First-principles data

Task: estimate the LDA result for AlGaNAs (Pmm2) (Pmm2 order with 22% unlike pairs).
Answer: density of states N(E) averaged over approximately EF ± 0.4 eV 0.153 states/eV per atom